DFT results

Experimentally, CdTe (F-43m) has a C44 of 19.94 GPa (zincblende, 298 K), a Poisson's ratio of 0.41 (zincblende), a longitudinal speed of sound of 3.4 km/s (zincblende, 300 K), a transverse speed of sound of 1.7 km/s (zincblende, 300 K) and a Debye temperature of 160 K (calorimetric, limit T to 0 K). With PBEsol, we obtain for cadmium telluride a C44 of 19.71 GPa, a Poisson's ratio (Hill) of 0.349, a longitudinal acoustic velocity (polycrystalline average) of 3.232 km/s, an isotropic aggregate V$_{S}$ of 1.558 km/s and a Debye characteristic temperature from elastic data of 160.4 K.
Calculations on 3R-cuprous aluminate with PBEsol yield a Voigt–Reuss–Hill shear modulus of 82.27 GPa, a Young's modulus (Voigt–Reuss–Hill average) of 214.5 GPa, a C11 of 301.8 GPa, a C12 of 76.85 GPa and a C13 of 94.27 GPa.